Calculated properties

alpha-quartz O2Si (No. 154), Au substituting for Si (Au_Si), charge 0, spin 1/2, about C1 symmetry, nucleus: O with 1 Si at 1.65 Å and 1 Au at 1.89 Å, 3.69 Å from the atom with the most spin; r2SCAN on HSE06 geometries (remark: in a test radical the isotropic part was over 25% off the all-electron value); isotropic ¹⁷O hyperfine coupling a -30.1 MHz; axial ¹⁷O hyperfine coupling b (A∥ = a + 2b) -50.3 MHz
baddeleyite-type HfO2, Cr substituting for Hf (Cr_Hf), charge 0, spin 1, about C1 symmetry, nucleus: O with 1 Cr at 1.81 Å and 2 Hf at 2.21 to 2.23 Å, 1.81 Å from the atom with the most spin; r2SCAN on HSE06 geometries (remark: in a test radical the isotropic part was over 25% off the all-electron value); isotropic ¹⁷O hyperfine coupling a 5.60 MHz; axial ¹⁷O hyperfine coupling b (A∥ = a + 2b) -6.39 MHz